compound & system & method & remark & result \\
\hline
aluminum nitride (AlN) & Cd substitutional on Al, charge -1, no free-carrier scattering, 1e20 defects/cm³, 300 K, relaxation-time approximation & r²SCAN + T-matrix and Boltzmann transport & this method missed its lab check on dopants that give free carriers; the defect's scattering is probably a little low & phonon frequency at 50% thermal conductivity accumulation 6.2 THz; MFP at the 50% point of the phonon thermal conductivity accumulation function 64 nm \\
In2O3 in the amorphous state & O atom (bonded to 3 In at 2.12 to 2.19 Å), defect-free, quenched sample 1 & r²SCAN with semicore states & such values missed their lab check; a learned potential made the glass & oxygen-17 quadrupolar coupling C_Q 4.31 MHz \\
reaction Me-amd* → CH3NC(CH2)NCH3* + H* on Ru(10-11) & Me-amd: N,N'-dimethylacetamidinate & harmonic transition-state theory on r²SCAN+rVV10//rev-vdW-DF2 & the same calculation in rev-vdW-DF2 missed its lab check on barriers & lg(k_fwd/s⁻¹) at 200 °C 7.5; lg(k_fwd/s⁻¹) at 300 °C 8.4; lg(k_fwd/s⁻¹) at 400 °C 9.1; log10(k_rev/s⁻¹) at 300 °C, per site at unit coverages 5.4 \\
N on O's site in amorphous Ga-Zn oxide (Ga:Zn = 2:1) & at an O site originally bonded to Ga at 1.87 Å, Ga at 1.90 Å, Ga at 1.94 Å & DD-PBE0 & a learned potential made the glass; not checked against measurements, and a related check on crystals missed; a single hole may be bound too weakly; one site in one model & E_c − ε(+/0) 2.65 eV; E_c − ε(0/−) 2.08 eV; ε(+/0) − E_v 1.98 eV; ε(0/−) − E_v 2.55 eV \\
gaseous Zn(OSiMe3) & name: (trimethylsiloxo)zinc & r²SCAN-D4//ωB97X-D3(BJ) & not checked against measurements & ionisation energy (vertical) 8.50 eV; AIE (cation rearranges) 6.13 eV; vertical electron affinity (VEA) 1.63 eV; adiabatic electron affinity E_ea 1.87 eV; anion VDE 2.28 eV \\
first intermediate on the Si–N cleavage pathway for HF2⁻ attack on the SiN_x model cluster SiH(OH)2-NHSiH3 in water & 3 further explicit waters, etchant at 1 mol/L, associative path; at this point: adduct & ωB97M-V/SMD//B3LYP-D4 & - & WBI of the Si–N bond to the leaving group 0.71; charge of the central Si in Knizia's intrinsic atomic orbital scheme 1.62 e; IAO-derived partial atomic charge on the N being displaced -1.18 e; WBI(Si–F, new bond) 0.47 \\
antipolar orthorhombic (Pbca) HfO2 with Al on 6.25% of the cation sites and compensating vacancies on 1.56% of the O sites & clamped to the polar phase's (001) plane at 0% biaxial strain, in its own lowest orientation, one quasi-random Hf30Al2O63 cell & PBEsol & not checked against measurements & total energy relative to the ferroelectric orthorhombic (Pca2_1) film 0.6 meV per formula unit \\
amorphous In-Ga-Zn oxide (In:Ga:Zn = 1:1:2) & O atom (of a hydroxyl; neighbours Zn at 2.03 Å (which has 5 O), Zn at 2.07 Å (4 O), In at 2.48 Å (6 O); H at 0.970 Å; 0.97 Å from the defect) at interstitial H (charge -1; as a hydroxyl; nearest metals Zn at 2.4 Å, Zn at 2.5 Å, Zn at 2.6 Å, In at 2.8 Å and Zn at 3.1 Å) & r2SCAN & such values missed their lab check; a learned potential made the glass; it may ionize in a larger cell; metals trap two of the electrons, and in HSE06 such forms are almost never as stable as charge +1 & oxygen-17 quadrupolar coupling C_Q -6.35 MHz; asymmetry η_Q of the quadrupole coupling tensor 0.37 \\